DFT results

[SevenNet-l3i5 (machine-learned potential)] orthorhombic Ti2SO3 (Amm2): bulk modulus B0 = 141 GPa
[PET-OMat-S (machine-learned potential)] cubic cadmium(II) telluride: bulk modulus B0 = 34 GPa [measured: bulk modulus 43.7 GPa]